First-principles data

| crystal | symmetry | functional | remark | energy of mixing from V3MoO6 and Nb3MoO6 in the R3 structure [meV/atom] |
|---|---|---|---|---|
| MoV2NbO6 | R3, no. 146 | PBE | doubtful: it includes the strain energy of another functional's geometry | 2.494 |